FeIn₂RuSc₂ (#38)
functional: HSE06
longest Ru–neighbour distance in the first coordination sphere: 2.805 angstrom

Ru2AgCu3 (Amm2), at 3 GPa
functional: r²SCAN
longest Ru–neighbour distance in the first coordination sphere: 2.851 angstrom
relative volume change: -1.556 %